Simulation summary

Compound; Space group; Case; Method; Remark; Result
tetragonal Cd4MgS4Te; I-4m2, No. 119; -; PBEsol; -; theoretical band-gap energy 0.65 eV
CsNaTa2O6; Fm-3m; -; MACE-MPA-0+D3(BJ) (machine-learned potential); -; "longitudinal wave speed cL in a polycrystal 6.588 km s⁻¹; S-wave velocity of the polycrystalline material 3.839 km s⁻¹; θD from the mean sound velocity 535.3 K"
rhombohedral AlAsIn3P3; R3m, No. 160; using the In3AlP3Sb cell parameters; PBEsol; doubtful; static dielectric constant 15.0
tetragonal GeLaPt; I4_1md, No. 109; -; PBEsol; -; E_form -1.09 eV atom⁻¹
trigonal Al2LuSi2; P-3m1, No. 164; ε_biax = -0.8% in the (0001) plane; r²SCAN+SOC; -; volume 19.0 A^3/atom
monoclinic Al4AsBi2Sb; P2/m, No. 10; at a pressure of 1 GPa; PBEsol; -; electronic density of states near the Fermi level (within about 0.2 eV) 0.429 states/eV per atom
cubic Ca3O5Si; P-43m, No. 215; -; DD-RSH-CAM; -; theoretical band-gap energy 6.72 eV
BaO3; Aea2; -; HSE06; -; "D_calc 4.536 g cm⁻³; average nearest-neighbor distance 1.746 angstrom; cell length b 7.061 angstrom; unit-cell edge length c 6.382 angstrom; ⟨d⟩ from the Ba site to its 12 NNs 2.980 angstrom"
Sc3InN4; Pm-3m; -1% uniaxial strain along [111]; r2SCAN; -; "strain energy 1.563 meV atom⁻¹; uniaxial stress σ (positive in tension) -3.763 GPa"
CS2; C2/c; -; MGGAC; -; theoretical band-gap energy 3.38 eV
rhombohedral BiKTe2; R3m, No. 160; -; PBEsol; -; volume 36.2 A^3/atom
tetragonal Cs2SiTe4Zn; I-42m, No. 121; -; PET-OMat-S (machine-learned potential); -; "C44 4.63 GPa; isotropic Poisson ratio (VRH) 0.280; longitudinal wave speed cL in a polycrystal 2.355 km s⁻¹; S-wave velocity of the polycrystalline material 1.301 km s⁻¹; θD from the mean sound velocity 127.6 K"